Simulation summary

RbCeAuTe3 [No. 63] by r2SCAN+rVV10 → unsigned quadrupole coupling constant (QCC) of Au 71.4 MHz, highest-frequency Au NQR line 35.7 MHz